When KBa3 (P63/mmc) is calculated with DFT (LDA), the D(E) averaged from about 0.4 eV below to about 0.4 eV above E_F is 1.535 states/eV per atom.